ordered Hf0.5Zr0.5GeO4 [C222]
functional: SevenNet-0 (machine-learned potential)
bulk modulus: 166 GPa

AuAg9In2 [Cmmm], -1.6% uniaxial strain along [100]
functional: r²SCAN
remark: doubtful
energy relative to the unstrained cell: 1.999 meV/atom

ordered KInI0.5Cl0.5Br [P4mm]
functional: PET-OMat-S (machine-learned potential)
remark: without LO-TO splitting
highest zone-center phonon: 137 cm⁻¹

ordered Ba0.5Sr0.5HfO3 [P4/mmm], pressurized to 3 GPa
functional: PET-OMat-S (machine-learned potential)
elastic constant C44: 85.31 GPa

ordered Sc0.5Al0.5N [C2/m], (010)-plane biaxial strain: -1.6%
functional: GGA-PBEsol
volume: 9.6 Å³ per atom

ordered BiSbTe1.5Se1.5, ultrathin sheet, biaxial in-plane strain ε = -0.8%
functional: HSE06@PBE
calculated smallest direct gap: 1.115 eV

ZrSi3O8 [C2], +1.5% shear strain between [010] and [100]
functional: GGA-PBEsol
energy relative to the unstrained cell: 0.237 meV/atom
shear stress: 0.346 GPa

yttrium scandium indium nitride YScInN3 [P3m1], -2.4% biaxial strain parallel to (11-20), zero out-of-plane strain
functional: GGA-PBE
calculated band gap: 1.13 eV